Calculated properties

A15 Mo3Ge (space group Pm-3n, #223) | r2SCAN | net magnetization: 0.00 μB per atom
CsCl-type scandium antimonide | HSE06 | calculated bandgap energy: 0.00 eV
Ru-Ir compound Ru4Ir3 (space group R-3m, #166), (0001) surface | r2SCAN | r2SCAN energy change on adsorption of H2O without dissociation: -0.49 eV
CdZnGe2P4 (space group I-4) | r2SCAN | formation enthalpy: -0.22 eV atom⁻¹